Compound  Space group  Theory  Remark  Mixing energy relative to SiO2 and GeO2 in the P6422 structure [meV/atom]
GeO6Si2  #21  r²SCAN  doubtful: the cell and its end members may not have kept one structure  3.121